CSe2 (Pnma) by r²SCAN+rVV10 → formation energy 0.68 eV/atom